DFT results

| Compound | Space group | System | Functional | Remark | Ir-rich equilibrium activation enthalpy of diffusion via V_Ir, with its most stable site as the zero of energy [eV] | Equilibrium activation energy for diffusion by the Ir vacancy mechanism, relative to its most stable site (O-rich limit) [eV] |
|---|---|---|---|---|---|---|
| tetragonal iridium oxide (IrO₂) | P4₂/mnm, no. 136 | Y dissolved, rich limits set by the pure elements or spontaneous vacancies, ignoring other compounds | PBEsol on r²SCAN geometries | the same calculation in r2SCAN missed its lab check; this route is in doubt | 7.23 | 4.58 |